Computed values

| crystal | case | functional | remark | axial ⁹¹Zr hyperfine coupling b (A∥ = a + 2b) [MHz] |
|---|---|---|---|---|
| baddeleyite (zirconia) | (Cl(O)–Y(Zr)) defect complex, charge +1, spin 1/2, on the O site with 3 Zr at a mean 2.09 Å, about C1 symmetry, nucleus: Zr with 7 O at 2.04 to 2.28 Å, 2.21 Å from the atom with the most spin | DD-PBE0 on HSE06 geometries | this charge is never the stable one; the isotropic part lacks core polarization | 0.46 |